When the Sb_Al defect in 2H-aluminum nitride (neutral defects at 1e20 cm⁻³) is calculated with r2SCAN + T-matrix and Boltzmann transport (remark: this method missed its lab check), the κ_lat perpendicular to c at 300 K is 102 W/(m K) and the lattice thermal conductivity along the c axis at 300 K is 104 W/(m K).

When the Ga_In defect in bixbyite indium oxide (Ia-3, no. 206) (In position of site symmetry S6, defect charge +2, electron-phonon scattering not included) is calculated with r2SCAN + T-matrix and Boltzmann transport (remark: this method missed its lab check on dopants that give free carriers; the defect's scattering is probably a little low; rough, as an atom is too loosely held to be harmonic), the phononic thermal conductivity at 300 K with 1 × 10¹⁷ defects per cubic centimeter is 13.4 W/(m K), the κph (T = 300 K, n_def = 1 × 10¹⁸ cm⁻³) is 13.3 W/(m K), the kL (300 K, defect conc. 1e19 cm⁻³) is 12.6 W/(m K) and the κL at 300 K with 1 × 10²⁰ defects/cm³ is 9.13 W/(m K).

We ran r2SCAN + T-matrix and Boltzmann transport on the H_i defect in beta-silicon nitride (net charge -1 per defect, number density 1 x 10^20/cm^3, scattering by free charge carriers excluded) (remark: this method missed its lab check on dopants that give free carriers; the defect's scattering is probably a little low; this method makes the pure crystal's conductivity far too high) and found that its κ_lat perpendicular to c at 300 K is 106 W/(m K) and its lattice thermal conductivity along the c axis at 300 K is 214 W/(m K).

We ran r2SCAN + T-matrix and Boltzmann transport on the Sc_Hf defect in monoclinic hafnium oxide (-1 charge state, excluding phonon scattering by free carriers, isotropic average) (remark: this method missed its lab check on dopants that give free carriers; the defect's scattering is probably a little low; the host's anharmonic force constants fit less well than usual) and found that its phononic thermal conductivity at 300 K with 1 × 10¹⁷ defects per cubic centimeter is 13.0 W/(m K), its κph (T = 300 K, n_def = 1 × 10¹⁸ cm⁻³) is 13.0 W/(m K), its kL (300 K, defect conc. 1e19 cm⁻³) is 12.9 W/(m K), its κL at 300 K with 1 × 10²⁰ defects/cm³ is 12.2 W/(m K) and its lattice thermal conductivity at 300 K for a defect concentration of 1 × 10²¹ cm⁻³ is 8.93 W/(m K).

We ran PBEsol (partly with r2SCAN force constants) + T-matrix and Boltzmann transport on the La_Si defect in zinc-blende silicon carbide (-1 charge state, excluding phonon scattering by free carriers) (remark: the same calculation in r2SCAN missed its lab check on dopants that give free carriers; the defect's scattering is probably a little low; may not be converged in the phonon mesh; rough, as it's largely extrapolated to long waves; from a small supercell, whose images affect the defect strongly) and found that its lattice thermal conductivity at 300 K for a defect concentration of 1 × 10²¹ cm⁻³ is 43.4 W/(m K).

We ran r2SCAN + T-matrix and Boltzmann transport on the Co_Al defect in B3 aluminum phosphide (-1 charge state with 3 unpaired e⁻, excluding scattering by free carriers) (remark: this method missed its lab check on dopants that give free carriers; the defect's scattering is probably a little low; leaves out scattering by the defect's spin or reorientation) and found that its phononic thermal conductivity at 300 K with 1 × 10¹⁷ defects per cubic centimeter is 106 W/(m K), its κph (T = 300 K, n_def = 1 × 10¹⁸ cm⁻³) is 105 W/(m K), its kL (300 K, defect conc. 1e19 cm⁻³) is 98.3 W/(m K), its κL at 300 K with 1 × 10²⁰ defects/cm³ is 66.5 W/(m K) and its lattice thermal conductivity at 300 K for a defect concentration of 1 × 10²¹ cm⁻³ is 27.3 W/(m K).

When the Li_Al defect in α-alumina (-2 charge state, excluding phonon scattering by free carriers, isotropic average) is calculated with PBEsol (partly with r2SCAN force constants) + T-matrix and Boltzmann transport (remark: the same calculation in r2SCAN missed its lab check on dopants that give free carriers; the defect's scattering is probably a little low), the phononic thermal conductivity at 300 K with 1 × 10¹⁷ defects per cubic centimeter is 36.5 W/(m K), the κph (T = 300 K, n_def = 1 × 10¹⁸ cm⁻³) is 36.4 W/(m K), the kL (300 K, defect conc. 1e19 cm⁻³) is 36.0 W/(m K), the κL at 300 K with 1 × 10²⁰ defects/cm³ is 32.6 W/(m K) and the lattice thermal conductivity at 300 K for a defect concentration of 1 × 10²¹ cm⁻³ is 22.0 W/(m K).

When a vacancy on As's site in zinc-blende GaAs (F-43m) (charge +1, no free-carrier scattering) is calculated with HSE06 (partly with r2SCAN force constants) + T-matrix and Boltzmann transport (remark: the same calculation in r2SCAN missed its lab check on dopants that give free carriers; the defect's scattering is probably a little low; a lower structure may have been missed; this charge state may not be the stable one), the phononic thermal conductivity at 300 K with 1 × 10¹⁷ defects per cubic centimeter is 46.0 W/(m K), the κph (T = 300 K, n_def = 1 × 10¹⁸ cm⁻³) is 44.2 W/(m K), the kL (300 K, defect conc. 1e19 cm⁻³) is 34.7 W/(m K), the κL at 300 K with 1 × 10²⁰ defects/cm³ is 16.8 W/(m K) and the lattice thermal conductivity at 300 K for a defect concentration of 1 × 10²¹ cm⁻³ is 5.80 W/(m K).

We ran r2SCAN + T-matrix and Boltzmann transport on the H_O defect in periclase (magnesium oxide) (net charge +1 per defect, number density 1 x 10^20/cm^3, scattering by free charge carriers excluded) (remark: this method missed its lab check on dopants that give free carriers) and found that its lattice thermal conductivity κL at 300 K in the mass-only approximation for defect scattering is 53.1 W/(m K).

We ran r2SCAN + T-matrix and Boltzmann transport on the Co_Si defect in diamond cubic silicon (neutral charge state, 1 unpaired electron, defect concentration 1 × 10²⁰ cm⁻³) (remark: this method missed its lab check; leaves out scattering by the defect's spin or reorientation; rough, as its electronic state depends on the k-points) and found that its lattice thermal conductivity κL at 300 K in the mass-only approximation for defect scattering is 120 W/(m K) and its κ_lat at 300 K with the defect modeled as a pure force-constant perturbation is 49.5 W/(m K).

When the Ni_C defect in cubic diamond (carbon) (1 × 10^20 defects per cm^3, each with charge -1 and 3 unpaired electrons, no phonon scattering by free carriers) is calculated with PBEsol (partly with r2SCAN force constants) + T-matrix and Boltzmann transport (remark: the same calculation in r2SCAN missed its lab check on dopants that give free carriers; leaves out scattering by the defect's spin or reorientation; from a small supercell, whose images affect the defect strongly), the phonon thermal conductivity at 300 K with mean free paths limited to 20 nm by boundary scattering is 64.6 W/(m K), the phonon thermal conductivity at 300 K with mean free paths limited to 100 nm by boundary scattering is 175 W/(m K) and the phonon thermal conductivity at 300 K with mean free paths limited to 1000 nm by boundary scattering is 335 W/(m K).

When the In_Zn defect in wurtzite zinc oxide (P63mc, no. 186) (+1 charge state, excluding phonon scattering by free carriers, isotropic average) is calculated with r2SCAN + T-matrix and Boltzmann transport (remark: this method missed its lab check on dopants that give free carriers; the defect's scattering is probably a little low), the phononic thermal conductivity at 300 K with 1 × 10¹⁷ defects per cubic centimeter is 48.1 W/(m K), the κph (T = 300 K, n_def = 1 × 10¹⁸ cm⁻³) is 47.9 W/(m K), the kL (300 K, defect conc. 1e19 cm⁻³) is 46.0 W/(m K), the κL at 300 K with 1 × 10²⁰ defects/cm³ is 36.5 W/(m K) and the lattice thermal conductivity at 300 K for a defect concentration of 1 × 10²¹ cm⁻³ is 18.4 W/(m K).